Computed values

With r2SCAN+rVV10, we obtain for an isolated slab with 2 metal-atom layers built from bulk ferroelectric Pca21 ZrO₂ in the (111) orientation (bulk polarization along c, 1×2 supercell, transfer of 1 O²⁻ per 92 Å² cell to the positive termination from the negative one, polarity assigned as cleaved) (remark: not checked against measurements) an energy of the crystal that it was cut from relative to the bulk monoclinic (P21/c) phase of 34.8 meV per cation. With RPBE, we obtain for a F adatom on W(110) (remark: the same calculation in r2SCAN+rVV10 missed its lab check on barriers) a hopping diffusion barrier in the easiest direction of 0.165 eV and a hopping diffusion barrier in the second easiest direction of 0.165 eV. With r2SCAN+rVV10, we obtain for wurtzite ZnO with 50% Mg on the cation sublattice ((0001) film, in-plane biaxial strain -3%, a single quasi-random Zn₂₄Mg₂₄O₄₈ configuration, best (lowest) unconstrained path found for reversing P in 48 f.u.) a volume per cation site (at the transition state) of 23.29 Å³, a c/a ratio (at the transition state) of 1.721 and a calculated band gap (at the transition state) of 2.38 eV. Calculations on gaseous SnCl(NH2)2 (name: diamidochlorotin) with ωB97M-V//ωB97X-D3(BJ) (remark: not checked against measurements) yield a vertical ionization energy of 8.20 eV, an adiabatic ionization energy of 7.27 eV, a vertical electron affinity of 1.92 eV, an adiabatic electron affinity of 2.78 eV and an anion vertical detachment energy of 3.53 eV. With DFT-r2SCAN, we obtain for a Zn atom (bonded to 4 O; 3.49 Å from the defect) at an O vacancy holding one H (charge +1; as H on metal; the missing O was bonded to 1 In, 1 Ga and 2 Zn; nearest metals Ga at 1.7 Å, Zn at 2.1 Å, In at 2.5 Å, Zn at 2.8 Å and Zn at 3.5 Å) in amorphous oxide with a metal composition of In:Ga:Zn = 4:2:3 (remark: not checked against measurements; a learned potential made the glass; without the cell's charged background, about 0.2 eV higher per unit of positive charge; with the core hole its sign may differ) an initial-state Zn 1s binding-energy shift (relative to its element's mean in the defect-free film) of -0.26 eV and an initial-state Zn 1s binding-energy shift (relative to the same atom without the defect) of -0.01 eV. With HSE06 on r2SCAN+rVV10 geometries, we obtain for aluminum-doped ZrO₂ in the polar Pca2_1 phase, Al on 6.25% of cation sites with compensating V_O on 1.56% of O sites (-2% biaxially strained (001) film, disorder represented by a single Zr₃₀Al₂O₆₃ SQS, concerted polarization flip via Pbcm as the oxygens pass between cations from one side of their plane to the other) (remark: not checked against measurements) a switching barrier of 143.5 meV per formula unit. Calculations on the etch step (*O)2Si(OH)2 + HF(g) → (*O)SiF(OH)2 + *OH (HF breaking the Si-O back bond; once the site has reacted with 1 H2O) on α-cristobalite SiO2(101) with 4.9 single silanols per nm² (1.63 nm² cell) with transition-state theory on HSE06-D3(BJ)//r2SCAN+rVV10 with a CCSD(T) cluster correction (remark: r2SCAN+rVV10 missed its lab check on barriers) yield a log10 of the rate of crossing the barrier in s⁻¹ (from the gas at 1 Torr, per free site, 25 °C) of -14.4, a log10 of the rate of crossing the barrier in s⁻¹ (from the gas at 1 Torr, per free site, 250 °C) of -7.6, a log10 of the rate of crossing the barrier in s⁻¹ (from the gas at 1 Torr, per free site, 600 °C) of -3.9, a log10 of the rate constant of crossing the barrier in s⁻¹ (from the adsorbed state, 25 °C) of -13.1, a log10 of the rate constant of crossing the barrier in s⁻¹ (from the adsorbed state, 250 °C) of -2.5 and a log10 of the rate constant of crossing the barrier in s⁻¹ (from the adsorbed state, 600 °C) of 3.1. With ωB97M-V/C-PCM//B3LYP-D4, we obtain for the aqueous oxidation of the Ge-Si bond of Ge(SiH3)(OH)2-SiH3 (a cluster model of SiGe) by H2O2 with F⁻ (3 further explicit waters, etchant at 1 mol/L, its parts already together, multistep oxidation) (remark: this method missed its lab check) a Gibbs energy of the reactant complex relative to the separated reactants (25 °C) of 8.8 kJ/mol, a Gibbs energy of the first intermediate relative to the separated reactants (with the bond whole, 25 °C) of -6.2 kJ/mol, a Gibbs energy of the second transition state relative to the separated reactants (Si-O forms, Ge-Si breaks and H transfer, 25 °C) of 26.5 kJ/mol, a Gibbs energy of the second intermediate relative to the separated reactants (with the bond broken and nothing in its place, 25 °C) of -9.1 kJ/mol, a Gibbs energy of the third transition state relative to the separated reactants (Si-F breaks, 25 °C) of 41.2 kJ/mol and a Gibbs energy of the third intermediate relative to the separated reactants (with the bond broken and nothing in its place, 25 °C) of 17.3 kJ/mol. Calculations on acetone adsorbed on Si0.5Ge0.5(100)-(2×1), with one H on each dimer atom (coverage 0.82 per nm², intact) with rev-vdW-DF2//r2SCAN+rVV10 (remark: not checked against measurements; one random arrangement of the alloy; at best metastable, as a reacted form is lower in r2SCAN+rVV10) yield an adsorption energy (negative if bound) of -0.33 eV. Calculations on the gas-phase reaction Hf(CH3O)(MeCp)2(CH3) + cyclo[NHSiH2NHSiH2] → Hf(cyclo[NSiH2NHSiH2])(MeCp)2(CH3) + CH3OH (second reactant: a molecular model of a silazane ring of two Si; surface modeled: silicon nitride) with transition-state theory with Eckart tunneling on ωB97M-V//ωB97X-D3(BJ) (remark: not checked against measurements; a structure keeps a stray imaginary mode; part of the path wasn't followed, so the barrier may be higher) yield a log10 of the rate constant in cm³ molecule⁻¹ s⁻¹ (100 °C, high-pressure limit) of -23.3, a log10 of the rate constant in cm³ molecule⁻¹ s⁻¹ (200 °C, high-pressure limit) of -21.9, a log10 of the rate constant in cm³ molecule⁻¹ s⁻¹ (300 °C, high-pressure limit) of -21.0 and a log10 of the rate constant in cm³ molecule⁻¹ s⁻¹ (400 °C, high-pressure limit) of -20.3. With LAK on r2SCAN geometries, we obtain for an O atom (bonded to 1 In, 1 Ga and 1 Zn; 2.87 Å from the defect) at interstitial H (charge -1; as H on metal; nearest metals Zn at 1.6 Å, In at 2.1 Å, Ga at 2.4 Å, Ga at 3.1 Å and Ga at 3.2 Å) in amorphous oxide with a metal composition of In:Ga:Zn = 1:3:2 (remark: such values missed their lab check; a learned potential made the glass; usually not the lowest form at this charge; includes a lasting rearrangement of the glass) a quadrupole coupling C_Q of ¹⁷O of 4.73 MHz. Calculations on a Si dangling bond (backed by two Ge and one O) near the interface of HfO2/SiO2 on Si0.75Ge0.25(001) strained to Si (0.4 Å into the Si0.75Ge0.25 from interface 4, the lower (001) face of Si0.75Ge0.25 against SiO2, total charge 0, reaction: Si-H + HF → Si-F + H2) with DFT-r2SCAN (remark: one path at one site in one model; the products have a lower arrangement; not checked against measurements) yield an energy of the final state relative to the neutral passivated site alone and HF in the gas of -1.36 eV. Calculations on an inhibitor layer of acetylacetone (enol) (bound by Hacac → C5H7O2* + ½ H2) on bare ruthenium(0001) (1.57 nm² periodic slab, molecular surface concentration 0.6 nm⁻²) with r2SCAN+rVV10 yield a fraction of the surface covered by the molecules' van der Waals spheres of 0.25, a diameter of the widest opening of 8.7 Å and a mean height of the molecules' top atoms above the surface of 3.7 Å. Calculations on polar orthorhombic (Pca21) HfO2 with Al on 6.25% of the cation sites, Ce on 3.12% of the cation sites and compensating vacancies on 1.56% of the O sites (stress-free, one quasi-random Hf29Al2CeO63 cell, single domain, axis 1 the long one and 3 along the polarization as counted from fluorite) with r2SCAN+rVV10 (remark: not checked against measurements) yield an elastic constant C11 of 357 GPa, an elastic constant C22 of 398 GPa, an elastic constant C33 of 385 GPa, an elastic constant C23 of 133 GPa, an elastic constant C13 of 112 GPa and an elastic constant C12 of 145 GPa. Calculations on the reaction Si-Si + HF → Si-F + H-Si of one molecule with one Si-Si bond in amorphous SiOₓ with x = 1.5 (modelled as Si44O66) (at one 2.37 Å bond picked for a low product, with the attacked Si bonded to 3 O and 1 Si, and the leaving Si to 2 O and 2 Si at angles of 99°, 109° and 117° to the bond) with r2SCAN+rVV10 (remark: this method missed its lab check on reaction energies; the glass is a bond-switching model) yield a reaction energy (from the free gas and the empty glass, negative if favourable) of -1.96 eV. With DFT (LDA), we obtain for perovskite-structured KNbO₃ (equilibrium R3m lattice, pseudocubic axes a, b, c from shortest to longest) (remark: not checked against measurements; the cell is polar, so this may be a frozen ferroelectric's response; one mode may be slightly unstable) an ionic polarization from formal charges of 19.8 μC/cm².